Simulation summary

antiferrodistortive SrTiO3, Cd_Ti, 1 out of 8
functional: PET-OMat-S (machine-learned potential)
substitution energy: 9.76 eV

wurtzite GaAs [P63mc], Ta_Ga, 1 out of 24
functional: DFT-r2SCAN
substitution energy: 2.29 eV

W2B [I4/mcm], Y_W, 1 out of 16
functional: PET-OMAD-S (machine-learned potential)
substitution energy: 1.91 eV

alpha-AgGaO2, Sb_Ga, 1 out of 7
functional: vdW-DF-cx
remark: doubtful: it includes the strain energy of another functional's geometry
substitution energy: 3.59 eV

BaPt2Al2 [Cmme], Zn_Al (4-fold site), 1 out of 12
functional: DFT-PBEsol
substitution energy: 0.60 eV

ordered BaGa1.5Al0.5 [Fmmm], Zr_Ba (next to 4 Al and 8 Ga), 1 out of 8
functional: PET-OMat-S (machine-learned potential)
substitution energy: 1.37 eV

HfZrMoZn [P4mm], vanadium dopant on a zirconium site, 1 out of 8
functional: DFT-HSE06
remark: doubtful: it includes the strain energy of another functional's geometry
substitution energy: 0.62 eV

AuAg5In2 [Pbam], Cu_Ag (site 3 of 3), 1 out of 20
functional: PET-OMat-S (machine-learned potential)
substitution energy: 0.32 eV

ordered Sc0.5Al0.5N [P3m1], Sn_Al (site 1 of 2), 1 out of 8
functional: DFT (LDA)
remark: doubtful: it includes the strain energy of another functional's geometry
substitution energy: 4.58 eV

In6As5Sb [P-1], Ge substituting for As (site 2 of 3), 1 in 10
functional: DFT-PBEsol
substitution energy: 0.63 eV

TiSn2PtSe8 [P3m1], Ta_Sn (site 1 of 2), 1 out of 6
functional: DFT-r2SCAN
remark: doubtful: it includes the strain energy of another functional's geometry
substitution energy: -1.26 eV

Ni3C [P6322], Cu_Ni, 1 out of 18
functional: DFT-r2SCAN
substitution energy: 0.46 eV

InGa3Se2S2 [P-3m1], Al_Ga (next to 1 Ga and 3 Se), 1 out of 18
functional: HSE06+D3(BJ)
substitution energy: -0.26 eV

ordered W0.5Mo4.5Ge3 [C2], vanadium dopant on a molybdenum site (6-fold site), 1 out of 18
functional: DFT-r2SCAN
substitution energy: -0.86 eV

LaRhP [I41md], Ba_La, 1 out of 10
functional: SevenNet-l3i5 (machine-learned potential)
substitution energy: 1.43 eV

Sc3Te4 [Pbam], S substituting for Te (4-fold site), 1 in 16
functional: BLYP
remark: doubtful: it includes the strain energy of another functional's geometry
substitution energy: -0.99 eV

Ti5Ge3 [P63/mcm], Cd_Ge, 1 out of 12
functional: DFT-HSE06
substitution energy: 2.92 eV

beta-BiNbO4, Be_Bi (6-fold site), 1 out of 4
functional: TM
remark: doubtful: it includes the strain energy of another functional's geometry
substitution energy: 0.07 eV

GaPO2S2 [P1], Te_S (site 1 of 2), 1 out of 12
functional: DFT-PBEsol
remark: doubtful: the cell isn't fully relaxed
substitution energy: 1.13 eV

ordered Sn0.4Ge0.6 [C2], Si_Sn (next to 2 Ge and 2 Sn), 1 out of 12
functional: DFT-r2SCAN
substitution energy: 0.21 eV

FrMnSb [P4/nmm], Ge substituting for Sb, 1 in 8
functional: DFT-PBEsol
substitution energy: 0.96 eV

Hf5Si3 [P63/mcm], W_Si, 1 out of 12
functional: r2SCAN+SOC
remark: doubtful: it includes the strain energy of another functional's geometry
substitution energy: 3.28 eV

Rb3KZn2Sn2 [Pm], Cs substituting for Rb (site 3 of 3), 1 in 12
functional: DFT-HSE06
remark: doubtful: it includes the strain energy of another functional's geometry
substitution energy: 0.00 eV

Au8Ga3Sn2 [C2/m], Ge_Ga (8-fold site), 1 out of 6
functional: DFT-PBEsol
substitution energy: 0.48 eV